Zn substituting for Hf near the a-HfO2/a-InGa3Zn2O8 interface, 1.3 Å into the amorphous HfO2 from interface 2, at a site bonded to 6 O
functional: HSE06
remark: one site in one model; shallow levels aren't counted
equilibrium trap charge state with E_F at E_v of a-InGa3Zn2O8: 2 e
q(E_F = E_CBM), a-InGa3Zn2O8: -2 e